Computed values

| crystal | case | method | remark | result |
|---|---|---|---|---|
| splitting of adsorbed C2H6 into adsorbed C2H5 and one hydrogen adatom on the silicon-terminated (210) face of HfSi (axis lengths b < c < a) | - | r2SCAN+rVV10//rev-vdW-DF2 | not checked against measurements | ΔE_rxn (species adsorbed separately) 0.66 eV |
| hydroxylated α-Al2O3(0001), with 15.3 bridging OH per nm² | reaction OH* + H2O2 → OOH* + H2O (surface group's replacement), 1.37 nm² cell | r2SCAN+rVV10 | not checked against measurements; the product isn't quite the equation's | reaction energy after byproduct desorption, relative to the separated reactants 2.34 eV; energy of the adsorbed products relative to the separated reactants, prior to desorption 1.22 eV; ΔE_des (gaseous product) 1.12 eV |